Si(111) with one F on each top Si atom, etch step (*Si)2SiF2 + HF(g) → (*Si)SiF3 + *SiH (HF breaking the Si-Si back bond; once the site has reacted with 1 F2), 1.15 nm² slab cell / transition-state theory on HSE06-D3(BJ)//r2SCAN+rVV10 with a ωB97M-V cluster correction (remark: r2SCAN+rVV10 missed its lab check on barriers; an adsorbed atom starts beneath the surface) / lg(r/s⁻¹) per free surface site at 25 °C, starting from the gas at a pressure of 1 Torr: -18.0 / lg(r/s⁻¹) per free surface site at 250 °C, starting from the gas at a pressure of 1 Torr: -9.2 / lg(r/s⁻¹) per free surface site at 600 °C, starting from the gas at a pressure of 1 Torr: -4.4 / log10 of the surface reaction rate constant in s⁻¹ at 25 °C, from the adsorbed state: -10.7
low-density amorphous InGaZnO4 (5.53 g/cm³), O atom (bonded to 1 In, 1 Ga and 2 Zn; 2.99 Å from the defect) at interstitial H (charge -1; as a hydroxyl; nearest metals Zn at 2.5 Å, Zn at 2.5 Å, Zn at 2.7 Å, Zn at 3.2 Å and Zn at 3.6 Å) / r2SCAN (remark: such values missed their lab check; a learned potential made the glass; it may ionize in a larger cell; metals trap two of the electrons, and in HSE06 such forms are almost never as stable as charge +1; includes a lasting rearrangement of the glass) / ¹⁷O C_Q: -2.61 MHz / electric field gradient asymmetry parameter: 0.82
AlN:In (layered hexagonal, planarity enforced, 25% of all cation sites, alternate (0001) planes doped), σ = 0, Al36In12N48 supercell / r2SCAN (remark: the same calculation in HSE06 missed its lab check) / computed bandgap energy (counting any defect levels): 2.38 eV
pristine Ir(111), surface Ir atom (bonded to 9 Ir, and to Ru of the adsorbate; 0.1 Å above the adsorbate-free surface's top heavy atom; one of 3 alike) beside the adsorbed product of the step RuCp2 → Ru(C5H5)* + C5H5*, adsorbed at an areal density of 0.98/nm² / PBEsol ΔSCF on r2SCAN+rVV10 geometries (remark: its lab check passed, but had no case like this; the product may have lower forms) / Ir 4f7/2 core-level binding energy relative to EF (calibrated against one experimental peak): 60.53 eV / Ir 4f7/2 binding energy shift relative to the substrate peak: -0.27 eV
gaseous GeBr2I⁺, singlet, cation of: dibromoiodogermyl radical / ωB97X-D3(BJ) / vibrational zero-point energy: 0.082 eV
2H-MoTe2 [P63/mmc], Nb-on-Mo substitution / r2SCAN+rVV10 with HSE06 band edges + a hydrogenic model with r2SCAN's band mass (remark: less sure for a partly filled d or f shell; this method missed its lab check) / (−1/0) thermodynamic transition level above the valence band edge: 0.08 eV / (−1/0) thermodynamic transition level below the conduction band edge: 1.11 eV
bare α-Al2O3 (0001) substrate, F atom (bonded to C; one of 7 alike) of intact adsorbed octafluorocyclobutane, adsorbed at an areal density of 0.73/nm² / PBEsol ΔSCF on r2SCAN+rVV10 geometries (remark: not checked against measurements; less sure, as electrons probably drifted into a level that the hole pulls down) / EB(F 1s) − EB(F 1s, F bonded to C in C4F8 gas): -0.13 eV
S diffusion along the Σ5 (310)[001] symmetric tilt grain boundary in fcc Ag / RPBE (remark: the same calculation in r2SCAN missed its lab check) / segregation energy relative to the most stable site in bulk Ag (negative = favourable): -0.51 eV
bare Co(0001), surface Co atom (bonded to 9 Co, and to Si of the adsorbate; level with the adsorbate-free surface's top heavy atom; one of 2 alike) beside the adsorbed product of the step SiMe3* → SiMe2* + Me* (earlier: SiMe3(NMe2) dissociates at its bond to NMe2), coverage 1.19 per nm² / r2SCAN+rVV10 (remark: the product may have lower forms) / lower end of the Co–Co bond-length range: 2.41 angstrom / longest Co-Co bond distance: 2.51 angstrom / interatomic distance of the Co-Si bond (substrate to adsorbate): 2.29 angstrom
gas-phase dissociation GaMe(iBu) → Ga(iBu) + CH3 / B2GP-PLYP-D3(BJ)//ωB97X-D3(BJ) (remark: not checked against measurements) / ΔE_diss(0 K): 1.45 eV
a-Si2N2O with NH2, OH and NH surface densities of 1.7, 3.4 and 3.4 nm⁻², reaction O-H* + SiH4 → O-SiH3* + H2, lateral cell area 1.18 nm², under 10 Pa of gas / transition-state theory on optB88-vdW//r2SCAN+rVV10 (remark: r2SCAN+rVV10 missed its lab check on sticking probabilities; its edge-sharing tetrahedra may be unusually reactive; one patch of a glass that a learned potential made; the slab has a lower form) / Arrhenius activation energy at 250 °C, relative to the adsorbed state: 1.29 eV / log10(k/s⁻¹) from the adsorbed state at 250 °C: -0.8 / log10(k_rev/s⁻¹) at 250 °C: -7.8 / log10 of the reaction probability at 250 °C: -12.9
gas-phase electron-impact dissociative ionization e + RuF2Cl → RuF2⁺ + Cl + 2e / ωB97M-V//ωB97X-D3(BJ) (remark: not checked against measurements) / 0 K thermochemical threshold energy: 12.72 eV